We ran LDA on Y-doped polar orthorhombic ZrO2 (Pca2₁) with Y on 6.25% of cation sites, compensating vacancies on 1.56% of O sites, and the dopants filling adjacent cation planes normal to b in turn (stress-free, Zr30Y2O63 cell, uniform polarization reversal with oxygen crossing the cation planes, through Pbcm) (remark: not checked against measurements) and found that its barrier height for polarization switching is 133.7 meV per formula unit, its energy difference between the reversed and initial states at fixed dopant positions is -0.1 meV per formula unit and its P_s along c (ΔP/2) is 66.4 μC cm⁻².

We ran scalar-relativistic PBE0 on a pair of neutral Li and Cs atoms in vacuum (lowest electronic state found, spin-unrestricted) (remark: unlike r2SCAN's) and found that its net number of unpaired spins at a separation of 0.4 Å is 0.00, its net number of unpaired spins at a separation of 1.1 Å is 0.00, its net number of unpaired spins at a separation of 1.2 Å is 0.00, its net number of unpaired spins at a separation of 1.3 Å is 0.00, its net number of unpaired spins at a separation of 1.4 Å is 0.00 and its net number of unpaired spins at a separation of 1.5 Å is 0.00.

When Fe in an interstitial position in beta-Si3N4 (net spin 2 μB at charge 0 and 3 μB at charge -1, in a metastable form at charge -1) is calculated with HSE06 (remark: from an extrapolated curve; such values missed their lab check), the reorganization energy in charge state -1, from the optimized geometry of charge state 0 is 1.50 eV and the Huang–Rhys factor in charge state -1, starting from the geometry of charge state 0 is 29.

When monoclinic (P21/c) HfO2 with Mo on 6.25% of the cation sites and compensating vacancies on 3.12% of the cation sites (stress-free, one quasi-random Hf29Mo2O64 cell) is calculated with r²SCAN (remark: not checked against measurements), the calculated energy gap (counting any defect levels) is 2.05 eV.

When perovskite SrTiO3 with 4 Hf for Ti in 8 formula units (one quasi-random cell, stress-free, space group Cc) is calculated with HSE06 on r²SCAN+rVV10 geometries (remark: not checked against measurements), the calculated energy gap is 4.13 eV.

We ran HSE06 on r²SCAN+rVV10 geometries on Ca+Nb co-substituted GaN in the zinc blende structure (cation site fractions: Ca 4.17%, Nb 2.08%) (stress-free, one quasi-random Ga45Ca2NbN48 cell) (remark: not checked against measurements) and found that its valence band offset relative to the wurtzite phase (anion-aligned) is 0.42 eV and its CBM relative to wurtzite CBM (aligned at the anions) is -0.19 eV.

We ran optB88-vdW//r²SCAN+rVV10 on Mo(CO)6 adsorbed on a full inhibitor layer of 1,2,4-triazole (bound by triazole → C2H3N3*; 2.7 per nm²) on bare tungsten(110) (1.48 nm² cell) (remark: not checked against measurements) and found that its E_ads of the molecule (negative = bound) is -0.85 eV.

When the gas-phase dissociation ZrCp(OH)3 → ZrCp(OH)2 + OH is calculated with PBE0-D3(BJ)//ωB97X-D3(BJ) (remark: not checked against measurements), the bond strength (BDE, 0 K) is 4.89 eV.